We ran LDA on Zr3Si (P4_2/n) and found that its density of states within about 0.4 eV of the Fermi level is 1.014 states/eV per atom.

We ran PBE on Co3NiSb3As5 (Pm) and found that its density of states within about 0.4 eV of the Fermi level is 0.393 states/eV per atom.

We ran PBEsol on Ni8GeSi7 (Cm) (under biaxial strain of +1.6% in the (001) plane) and found that its density of states within about 0.4 eV of the Fermi level is 0.304 states/eV per atom and its mean in-plane stress, positive in tension is 3.059 GPa.

We ran PBEsol+D3(BJ) on AgAl5 (Pmmn) (pressurized to 1.5 GPa) and found that its density of states within about 0.4 eV of the Fermi level is 0.396 states/eV per atom.

We ran PBE on CoNi4Si10 (R-3m) and found that its density of states within about 0.4 eV of the Fermi level is 0.241 states/eV per atom.

We ran optB88-vdW on Ba3Sn2Te7 (I4/mmm) (remark: doubtful) and found that its density of states within about 0.4 eV of the Fermi level is 0.353 states/eV per atom.

When LuBi2 (Cmce) is calculated with LAK, the density of states within about 0.4 eV of the Fermi level is 0.359 states/eV per atom.

We ran r2SCAN on TaAl5 (P6_322) (remark: doubtful) and found that its density of states within about 0.4 eV of the Fermi level is 0.427 states/eV per atom.

We ran PBEsol on Ba2Zr2Ni3O8 (I4/mmm) and found that its density of states within about 0.4 eV of the Fermi level is 0.501 states/eV per atom and its spin polarisation near the Fermi level is -2.43 %.

We ran PBEsol on Si2CGe (P3m1) (under biaxial strain of -1% in the (0001) plane) and found that its density of states within about 0.4 eV of the Fermi level is 0.245 states/eV per atom, its energy relative to the unstrained cell is 1.724 meV/atom and its mean in-plane stress, positive in tension is -1.101 GPa.

When Ta5VC6 (P-3m1) is calculated with PBE, the density of states within about 0.4 eV of the Fermi level is 0.367 states/eV per atom.

We ran PBEsol on MgSn6O7 (C2/m) (at the lattice parameters of MgZn6O7) and found that its density of states within about 0.4 eV of the Fermi level is 0.242 states/eV per atom.